When ordered ZnS0.25Se0.75 in P3m1 is calculated with HSE06 (remark: without LO-TO splitting), the ω_max(Γ) is 314 cm⁻¹.

When cesium hydride (CsH) in P6_3/mmc is calculated with PBEsol, the lowest optical-branch frequency at the BZ center (negative for an imaginary mode) is 45.89 cm⁻¹, the mean clamped-ion dielectric constant is 3.385, the static refractive index n(0) averaged over directions is 1.840 and the n_e − n_o is 0.047. In experiments on CsH (Fm-3m), the refractive index is 1.28 (at 589 nm).

We ran MACE-MPA-0 (machine-learned potential) on Sc2NbAlC in P4/mmm and found that its lowest optical-branch frequency at the BZ center (negative for an imaginary mode) is 86.21 cm⁻¹.

When Ba2CuPtGe6 in Amm2 is calculated with HSE06, the volume per atom is 21.4 Å3/atom.

We ran LDA on Mn2CoZn in P4mm (pressurized to 2.5 GPa) and found that its density of electronic states g(E) within roughly 0.2 eV on either side of the Fermi level is 1.018 states/eV per atom, its average Fermi velocity is 1.552 10⁵ m/s, its spin polarisation in the vicinity of the Fermi level is 31.52 % and its largest local magnetic moment (spin contribution) is 2.987 μB.

When Ca6HfSe8 in Fm-3m is calculated with DD-RSH-CAM, the calculated E_gap is 3.35 eV.

We ran AM05 on VIr in Cmcm and found that its density of electronic states g(E) within roughly 0.2 eV on either side of the Fermi level is 0.614 states/eV per atom.

We ran PET-OMAD-S (machine-learned potential) on ordered In0.2Ga0.8Sb in R3m (pressurized to 6 GPa) and found that its volume per atom is 26.8 Å3/atom.

When Sr3PdAl3Ge2 in P-62m is calculated with r2SCAN+SOC, the volume per atom is 23.1 Å3/atom.

We ran revTPSS on PtCuAl4 in R-3m and found that its enthalpy of formation is -0.44 eV atom⁻¹.

We ran HSE06 on Pd4AuCu in P4/mmm and found that its calculated E_gap is 0.00 eV.

We ran PBEsol on PtAu3 in P4/mmm and found that its phonon-limited in-plane resistivity ρ_ab at room temperature is 4.004 μΩ-cm, its c-axis resistivity due to electron-phonon scattering at room temperature is 3.766 μΩ-cm, its λ_ep is 0.236 and its average distance an electron travels between collisions at room temperature is 26.43 nm.

We ran GW (G0W0 from r2SCAN) on spinel Sn3N4 in Fd-3m and found that its calculated minimum direct band gap is 1.487 eV. Measurements on it find a band gap of 1.55 eV (γ, spinel).

When Pt3Se4Te2 in P3m1 (at 0.5 GPa) is calculated with r2SCAN+rVV10, the calculated E_gap is 0.00 eV.

We ran GAM on Sc2O2Se in P-3m1 and found that its m_e* is 0.85 m₀.

When Be2ZnSSe2 in Cmc21 is calculated with r2SCAN (remark: without LO-TO splitting), the ω_max(Γ) is 532 cm⁻¹.

When Fe3Al2Sn in P-3m1 is calculated with LDA (VWN), the magnetization M is 0.16 Bohr magnetons per atom.

We ran HSE06 on D019 Zr3Al (remark: without LO-TO splitting) and found that its ω_max(Γ) is 262 cm⁻¹.

We ran N12-SX on Cs2MoOBr5 in I4mm (under biaxial strain of -3% in the (001) plane) and found that its largest local magnetic moment (spin contribution) is 0.858 μB.

We ran PBEsol on CdGaSbSe in R3m (on the lattice of CdGaAsSe) and found that its calculated minimum direct band gap is 0.369 eV.

We ran PBEsol on BaAl2Se2Te2 in Cccm and found that its lowest optical-branch frequency at the BZ center (negative for an imaginary mode) is 26.81 cm⁻¹, its mean clamped-ion dielectric constant is 6.362 and its static refractive index n(0) averaged over directions is 2.522.

When Ba2MnH7 in Cm is calculated with PET-OMat-S+D3(BJ) (machine-learned potential), the G_Hill is 9.73 GPa, the Young's modulus (Voigt–Reuss–Hill average) is 26.96 GPa, the Poisson's ratio (Voigt–Reuss–Hill average) is 0.386, the longitudinal acoustic velocity (polycrystalline average) is 3.470 km s⁻¹, the polycrystalline shear wave velocity is 1.498 km s⁻¹ and the elastic Debye temperature θ_D is 214.9 K.

We ran LDA+SOC on cadmium indium sulfide (CdIn2S4) in I4/m (remark: doubtful: it includes the strain energy of another functional's geometry) and found that its enthalpy of formation is -0.55 eV atom⁻¹.

When H2Mg2O3 in P-3m1 is calculated with BEEF-vdW, the calculated minimum direct band gap is 3.494 eV.